Calculated properties

Crystal & System & Functional & Remark & BE(Al 2p3/2) relative to E_vac of the surface prior to adsorption (single-line experimental calibration) [eV] \\
\hline
am-Al2O3 with a surface OH concentration of 7.2 per nm² & surface Al atom (bonded to 4 O; 3.0 Å below the adsorbate-free surface's top heavy atom) beside reacted Mo(NtBu)2(NMe2)2 (turned into C12H31MoN4 (with H from the slab, on O)), coverage 0.45 per nm² & r2SCAN ΔSCF on r2SCAN+rVV10 geometries & its lab check passed, but had no case like this; one small patch, and a learned potential made the glass; the surface is metastable, as it has a lower form; its calibration, in a metal, may not carry over; other products may be lower & 79.34 \\
AlN(0001) slab with three F adatoms per four first-layer Al atoms & surface Al atom (bonded to 3 N, and to C of the adsorbate; 1.8 Å below the adsorbate-free surface's top heavy atom) beside reacted InMe3 (split into C2H6In (on Al and F) and CH3 (on Al)), coverage 1.00 per nm² & r2SCAN ΔSCF on r2SCAN+rVV10 geometries & its lab check passed, but had no case like this; the slab has an unscreened polarization field; the slab's own field lowers the top's lines by roughly 0.55 eV against the substrate's; its calibration, in a metal, may not carry over; other products may be lower & 80.40 \\